DFT results

## Sb2 Se5 Sn1 (P1, #1), biaxially strained by -1.6% in the (001) plane
HSE06+D3(BJ) results
calculated band gap: 2.1 eV